According to transition-state theory on RPBE//r²SCAN+rVV10, the reaction O-AsCl2* + H2O → O-AsCl(OH)* + HCl (co-reactant's ligand exchange; following O-H* + AsCl3 → O-AsCl2* + HCl; the grafted As is bonded to one O of the surface) on SiO<sub>2</sub>(101) (α-cristobalite, 4.9 single silanols/nm²) (lateral cell size 1.63 nm²) (remark: r2SCAN+rVV10 missed its lab check on barriers; a higher saddle may lie on the way) has a log10 of the rate constant (s⁻¹) for reaction from the adsorbed state at 300 °C of 3.4 and a log10 of the rate constant (s⁻¹) for reaction from the adsorbed state at 400 °C of 4.7.